First-principles data

Within PET-OMAD-S (machine-learned potential), Zr2IrP (space group P2_1/m, #11) is found to have a bulk modulus of 163 GPa.
Cu2CoRhAl7 (space group C2, #5) was studied in GGA-PBEsol, where its density of states within about 0.4 eV of the Fermi level equals 0.315 states/eV per atom and its energy of mixing from Cu2Co2Al7 and Cu2Rh2Al7 in the C2/m structure equals 4.920 meV/atom.
In experiments on bulk Sn (α (gray tin), Fd-3m), the band gap is 0.0 eV (zero-gap). Within PBEsol+D3, Sn(0001) surface (space group P6_3/mmc, #194) (H-passivated thin film, t = 15.1 Å) is found to have a calculated band gap of 0.00 eV.
Within r2SCAN+rVV10, Mg2MnCl6 (space group C2/m, #12) is found to have a volume of 22.2 Å³/atom.
A cadmium-on-aluminum substitution in ScAgCuAl (space group F-43m, #216) (1/8 substitution) was studied in r²SCAN, where its substitution energy equals 0.61 eV.
Hg2ZnS3(100) surface (space group Cmc2_1, #36) (6.0-Å-thick slab) was studied in HISS, where its ionization energy equals 6.71 eV.
A vanadium-on-aluminum substitution (next to 6 Al and 6 Co) in Co2Al5 (space group P6_3/mmc, #194) (1/20 substitution) was studied in r²SCAN, where its substitution energy equals 0.66 eV.
Within r2SCAN0, a neutral phosphorus-site vacancy (next to 3 Ag, 1 Cd and 3 La) in LaAgCdP2 (space group P3m1, #156) (45-site supercell) is found to have a calculated widest gap near the Fermi level of 1.129 eV and a largest spin moment on one atom of 0.082 μB.